Calculated properties

r²SCAN predicts that a neutral O vacancy defect in AuBa2ClO2 (R-3m, no. 166) (42 atoms per supercell, pure elements as reference) has a defect formation enthalpy ΔHf of 3.7 eV.